When a CuInP₂Se₆ monolayer with the CuInP₂S₆ prototype structure (ε_biaxial = +1%, optimized from a polar input structure, P along +z) is calculated with HSE06 on r2SCAN+rVV10 geometries (remark: not checked against measurements), the out-of-plane 2D polarization (positive upward) is 3.31 pC/m and the electrostatic potential step (vacuum above minus below) is 0.374 V.